{"compound": "Mg4PdZn2", "space_group": "R-3m", "method": "PET-OMat-S (machine-learned potential)", "isotropic shear modulus μ (Hill approximation) [GPa]": 24.37, "aggregate Young's modulus Y (VRH) [GPa]": 63.08, "elastic stiffness constant C11 [GPa]": 91.08, "elastic stiffness constant C12 [GPa]": 47.37, "elastic stiffness constant C13 [GPa]": 22.28, "elastic stiffness constant C33 [GPa]": 95.62}
{"compound": "Hg₃PbTe₄", "space_group": "P4̄3m, cubic", "method": "r2SCAN", "isotropic shear modulus μ (Hill approximation) [GPa]": 3.23, "aggregate Young's modulus Y (VRH) [GPa]": 9.41, "elastic stiffness constant C11 [GPa]": 41.73, "elastic stiffness constant C12 [GPa]": 31.84, "elastic stiffness constant C44 [GPa]": 2.41, "νH": 0.455}
{"compound": "wolframite InTaO₄", "method": "SevenNet-l3i5+D3(BJ) (machine-learned potential)", "isotropic shear modulus μ (Hill approximation) [GPa]": 64.44, "aggregate Young's modulus Y (VRH) [GPa]": 171.3, "νH": 0.329, "longitudinal wave velocity of the polycrystalline aggregate [km s⁻¹]": 5.600, "polycrystalline transverse sound velocity [km s⁻¹]": 2.824, "Debye temperature from elastic constants [K]": 408.2}
{"compound": "CoNi₃Cu₂", "space_group": "P3̄m1, trigonal", "method": "PET-OMat-S (machine-learned potential)", "isotropic shear modulus μ (Hill approximation) [GPa]": 77.60, "aggregate Young's modulus Y (VRH) [GPa]": 203.2, "elastic stiffness constant C11 [GPa]": 311.8, "elastic stiffness constant C12 [GPa]": 124.6, "elastic stiffness constant C13 [GPa]": 100.9, "elastic stiffness constant C33 [GPa]": 320.6}
{"compound": "Al₂TeSe", "space_group": "P6₃mc, hexagonal", "method": "PET-MAD-S 1.6+D3(BJ) (machine-learned potential)", "isotropic shear modulus μ (Hill approximation) [GPa]": 16.64, "aggregate Young's modulus Y (VRH) [GPa]": 41.19, "elastic stiffness constant C11 [GPa]": 81.21, "elastic stiffness constant C12 [GPa]": 19.58, "elastic stiffness constant C13 [GPa]": 8.82, "elastic stiffness constant C33 [GPa]": 29.79}
{"compound": "Y6Fe4AgAu", "space_group": "I4/mmm", "method": "MACE-MPA-0 (machine-learned potential)", "isotropic shear modulus μ (Hill approximation) [GPa]": 28.77, "aggregate Young's modulus Y (VRH) [GPa]": 72.29, "elastic stiffness constant C11 [GPa]": 83.65, "elastic stiffness constant C12 [GPa]": 25.17, "elastic stiffness constant C13 [GPa]": 34.66, "elastic stiffness constant C33 [GPa]": 89.86}
{"compound": "ZrRuOsAl", "space_group": "F4̄3m, cubic", "system": "on the lattice of ZrRuFeAl", "method": "MACE-MPA-0 (machine-learned potential)", "isotropic shear modulus μ (Hill approximation) [GPa]": 120.0, "aggregate Young's modulus Y (VRH) [GPa]": 313.1, "elastic stiffness constant C11 [GPa]": 446.1, "elastic stiffness constant C12 [GPa]": 178.7, "elastic stiffness constant C44 [GPa]": 111.6, "νH": 0.305}
{"compound": "Ni5Pt3", "space_group": "I-4m2", "method": "EAM (force field)", "isotropic shear modulus μ (Hill approximation) [GPa]": 59.67, "aggregate Young's modulus Y (VRH) [GPa]": 163.2, "elastic stiffness constant C11 [GPa]": 251.0, "elastic stiffness constant C12 [GPa]": 185.6, "elastic stiffness constant C13 [GPa]": 182.8, "elastic stiffness constant C33 [GPa]": 248.7}
{"compound": "InRuGa", "space_group": "Cmcm, orthorhombic", "method": "PET-OMat-S (machine-learned potential)", "isotropic shear modulus μ (Hill approximation) [GPa]": 43.15, "aggregate Young's modulus Y (VRH) [GPa]": 111.7, "νH": 0.294, "longitudinal wave velocity of the polycrystalline aggregate [km s⁻¹]": 4.011, "polycrystalline transverse sound velocity [km s⁻¹]": 2.166, "Debye temperature from elastic constants [K]": 278.9}
{"compound": "Zr₂CoNiBi₂", "space_group": "P4̄m2, tetragonal", "method": "MACE-MPA-0 (machine-learned potential)", "isotropic shear modulus μ (Hill approximation) [GPa]": 62.62, "aggregate Young's modulus Y (VRH) [GPa]": 162.2, "elastic stiffness constant C11 [GPa]": 215.3, "elastic stiffness constant C12 [GPa]": 106.7, "elastic stiffness constant C13 [GPa]": 78.83, "elastic stiffness constant C33 [GPa]": 231.1}
{"compound": "Ag2LiSbS4", "space_group": "I-42m", "method": "PET-OMAD-S+D3(BJ) (machine-learned potential)", "isotropic shear modulus μ (Hill approximation) [GPa]": 13.84, "aggregate Young's modulus Y (VRH) [GPa]": 37.91, "elastic stiffness constant C11 [GPa]": 56.08, "elastic stiffness constant C12 [GPa]": 40.59, "elastic stiffness constant C13 [GPa]": 44.86, "elastic stiffness constant C33 [GPa]": 66.31}
{"compound": "Hf2V3Rh", "space_group": "R-3m", "method": "PET-OMAD-S (machine-learned potential)", "isotropic shear modulus μ (Hill approximation) [GPa]": 43.42, "aggregate Young's modulus Y (VRH) [GPa]": 119.4, "elastic stiffness constant C11 [GPa]": 200.6, "elastic stiffness constant C12 [GPa]": 141.1, "elastic stiffness constant C13 [GPa]": 125.9, "elastic stiffness constant C33 [GPa]": 247.0}
{"compound": "Mn₂AlGa", "space_group": "P4/mmm, tetragonal", "method": "SevenNet-l3i5 (machine-learned potential)", "isotropic shear modulus μ (Hill approximation) [GPa]": 54.91, "aggregate Young's modulus Y (VRH) [GPa]": 143.3, "elastic stiffness constant C11 [GPa]": 190.7, "elastic stiffness constant C12 [GPa]": 100.6, "elastic stiffness constant C13 [GPa]": 97.41, "elastic stiffness constant C33 [GPa]": 141.9}
{"compound": "Sr3Al2Sn4", "space_group": "C2/m", "method": "PET-OMat-S (machine-learned potential)", "isotropic shear modulus μ (Hill approximation) [GPa]": 15.73, "aggregate Young's modulus Y (VRH) [GPa]": 40.87, "νH": 0.299, "longitudinal wave velocity of the polycrystalline aggregate [km s⁻¹]": 3.365, "polycrystalline transverse sound velocity [km s⁻¹]": 1.800, "Debye temperature from elastic constants [K]": 192.4}
{"compound": "VPb₂", "space_group": "Fddd, orthorhombic", "method": "SevenNet-l3i5 (machine-learned potential)", "isotropic shear modulus μ (Hill approximation) [GPa]": 29.12, "aggregate Young's modulus Y (VRH) [GPa]": 76.99, "νH": 0.322, "longitudinal wave velocity of the polycrystalline aggregate [km s⁻¹]": 3.116, "polycrystalline transverse sound velocity [km s⁻¹]": 1.597, "Debye temperature from elastic constants [K]": 188.5}
{"compound": "InMgTiCl₆", "space_group": "P312, trigonal", "system": "on the lattice of InCdTiCl6", "method": "PBEsol", "isotropic shear modulus μ (Hill approximation) [GPa]": 8.67, "aggregate Young's modulus Y (VRH) [GPa]": 22.25, "elastic stiffness constant C11 [GPa]": 42.12, "elastic stiffness constant C12 [GPa]": 17.87, "elastic stiffness constant C13 [GPa]": 10.15, "elastic stiffness constant C33 [GPa]": 15.86}
{"compound": "LaPt₂Ni", "space_group": "P4/mmm, tetragonal", "method": "PET-OMat-S (machine-learned potential)", "isotropic shear modulus μ (Hill approximation) [GPa]": 49.05, "aggregate Young's modulus Y (VRH) [GPa]": 131.0, "elastic stiffness constant C11 [GPa]": 182.7, "elastic stiffness constant C12 [GPa]": 94.79, "elastic stiffness constant C13 [GPa]": 108.2, "elastic stiffness constant C33 [GPa]": 208.4}
{"compound": "Cu3AsS3Se", "space_group": "Aem2", "method": "PET-OMat-S (machine-learned potential)", "isotropic shear modulus μ (Hill approximation) [GPa]": 28.39, "aggregate Young's modulus Y (VRH) [GPa]": 75.11, "Γ-point frequency of the computational cell's topmost phonon branch [1/cm]": 309.5, "energy relative to the ordered Cm structure [meV per atom]": 0.362, "νH": 0.323, "longitudinal wave velocity of the polycrystalline aggregate [km s⁻¹]": 4.802}
{"compound": "Sc₄RhPd₂Ga", "space_group": "R3̄m, rhombohedral", "method": "MACE-MPA-0 (machine-learned potential)", "isotropic shear modulus μ (Hill approximation) [GPa]": 38.86, "aggregate Young's modulus Y (VRH) [GPa]": 102.7, "elastic stiffness constant C11 [GPa]": 153.3, "elastic stiffness constant C12 [GPa]": 74.19, "elastic stiffness constant C13 [GPa]": 61.20, "elastic stiffness constant C33 [GPa]": 164.1}
{"compound": "Ta₂AuAl", "space_group": "I4/mmm, tetragonal", "method": "PET-MAD-S 1.6 (machine-learned potential)", "isotropic shear modulus μ (Hill approximation) [GPa]": 54.73, "aggregate Young's modulus Y (VRH) [GPa]": 149.5, "elastic stiffness constant C11 [GPa]": 222.5, "elastic stiffness constant C12 [GPa]": 206.9, "elastic stiffness constant C13 [GPa]": 128.2, "elastic stiffness constant C33 [GPa]": 294.3}
{"compound": "Co₃Ni₄", "space_group": "R3, rhombohedral", "method": "PET-OMat-S (machine-learned potential)", "isotropic shear modulus μ (Hill approximation) [GPa]": 98.23, "aggregate Young's modulus Y (VRH) [GPa]": 248.9, "elastic stiffness constant C11 [GPa]": 339.7, "elastic stiffness constant C12 [GPa]": 112.9, "elastic stiffness constant C13 [GPa]": 81.94, "elastic stiffness constant C33 [GPa]": 368.3}
{"compound": "PtLi₇", "space_group": "Fm3̄m, cubic", "method": "MACE-MPA-0 (machine-learned potential)", "isotropic shear modulus μ (Hill approximation) [GPa]": 8.70, "aggregate Young's modulus Y (VRH) [GPa]": 23.56, "elastic stiffness constant C11 [GPa]": 30.09, "elastic stiffness constant C12 [GPa]": 25.40, "elastic stiffness constant C44 [GPa]": 19.19, "νH": 0.354}
{"compound": "MnNiSe₂O₈", "space_group": "P3̄m1, trigonal", "method": "MACE-MPA-0 (machine-learned potential)", "remark": "not the ground state", "isotropic shear modulus μ (Hill approximation) [GPa]": 25.09, "aggregate Young's modulus Y (VRH) [GPa]": 68.49, "elastic stiffness constant C11 [GPa]": 142.5, "elastic stiffness constant C12 [GPa]": 80.55, "elastic stiffness constant C13 [GPa]": 54.65, "elastic stiffness constant C33 [GPa]": 110.8}
{"compound": "Fr₂NiH₄", "space_group": "I4/mmm, tetragonal", "system": "on the lattice of Fr2PtH4", "method": "r2SCAN", "isotropic shear modulus μ (Hill approximation) [GPa]": 4.65, "aggregate Young's modulus Y (VRH) [GPa]": 12.08, "elastic stiffness constant C11 [GPa]": 13.61, "elastic stiffness constant C12 [GPa]": 7.94, "elastic stiffness constant C13 [GPa]": 6.51}